Computed values

Formula & Space group & System & Theory & Charge-state transition level (0/-1) referenced to the VBM [eV] & Charge-state transition level (0/-1) under the CBM [eV] \\
\hline
Ag2BeSiS4 & I-4, tetragonal & V_Ag, 2c lattice site at (0, 0.5, 0.25) in reduced coordinates & r2SCAN with HSE06 band edges & 0.19 & 3.19 \\